Calculated properties

| crystal | space group | case | theory | result |
|---|---|---|---|---|
| ordered Mg0.5Zn0.5O | R3m | V_Mg^{0}, 28-atom cell | PBE | net spin moment of the cell 1.999 μB; largest spin moment on one atom 0.305 μB |
| TiGeN2O | Cc | - | PBEsol | mean distance from Ge to its 4 nearest neighbours 1.820 Å |